{"formula": "Al", "sg": "Fm-3m", "case": "in hydrostatic tension", "xc": "DFT-PBEsol", "hydrostatic tensile stress (at 0.8% mean linear strain) [GPa]": 1.86, "hydrostatic tensile stress (at 2% mean linear strain) [GPa]": 4.26, "hydrostatic tensile stress (at 4% mean linear strain) [GPa]": 7.37, "hydrostatic tensile stress (at 6% mean linear strain) [GPa]": 9.55, "hydrostatic tensile stress (at 8% mean linear strain) [GPa]": 11.0, "hydrostatic tensile stress (at 10% mean linear strain) [GPa]": 11.9}
{"formula": "GaAs", "sg": "F-43m, cubic", "case": "under negative hydrostatic pressure", "xc": "DFT-PBEsol", "hydrostatic tensile stress (at 0.8% mean linear strain) [GPa]": 1.56, "hydrostatic tensile stress (at 2% mean linear strain) [GPa]": 3.57, "hydrostatic tensile stress (at 4% mean linear strain) [GPa]": 6.16, "hydrostatic tensile stress (at 6% mean linear strain) [GPa]": 7.97, "hydrostatic tensile stress (at 8% mean linear strain) [GPa]": 9.23, "hydrostatic tensile stress (at 10% mean linear strain) [GPa]": 10.0}